{"compound": "monoclinic TaSnS4", "space_group": "P2/m, monoclinic", "method": "PBE", "remark": "doubtful: it includes the strain energy of another functional's geometry", "formation energy from the elements [eV per atom]": -0.67}